| Crystal | lab value | Method | Static relative permittivity |
|---|---|---|---|
| rutile TiO2 | static permittivity = 90 (rutile, microwave substrate) | DFT (PBEsol) | 425 |